r2SCAN-D4//ωB97X-D3(BJ) predicts that the gas-phase dissociation LaHCl2 → LaHCl + Cl (remark: not checked against measurements) has a BDE(0 K) of 5.28 eV.
ωB97M-V//ωB97X-D3(BJ) gives the gas-phase dissociation Ta(O)Me → TaO + CH3 (remark: not checked against measurements; spin-contaminated) a BDE(0 K) of 2.60 eV.
PBE0-D3(BJ)//ωB97X-D3(BJ) predicts that the removal of CF$_3$ from gaseous As(CF$_3$)$_2$ to leave As(CF$_3$) (remark: not checked against measurements) has a BDE(0 K) of 2.38 eV.
r2SCAN-D4//ωB97X-D3(BJ) gives the dissociation of SnFI into SnI and F in the gas phase (remark: not checked against measurements) a BDE(0 K) of 4.98 eV.